First-principles data

r2SCAN+rVV10 run on Sn2Cs3Br9 in P3m1 finished: formation energy = -1.4 eV per atom